{"formula": "LaAuZnBi2", "sg": "P3m1, no. 156", "xc": "hybrid DFT (HSE06)", "E_f [eV/atom]": -0.55}
{"formula": "ordered Cd0.25Mg0.75Se", "sg": "Pmm2, no. 25", "xc": "DFT (PBEsol)", "E_f [eV/atom]": -1.05}
{"formula": "Y2FeNiGe4", "sg": "Amm2, no. 38", "xc": "vdW-DF2", "E_f [eV/atom]": -0.42}
{"formula": "VZnCd2Ga3", "sg": "C2/m", "xc": "hybrid DFT (HSE06)", "remark": "doubtful: it includes the strain energy of another functional's geometry", "E_f [eV/atom]": 0.00}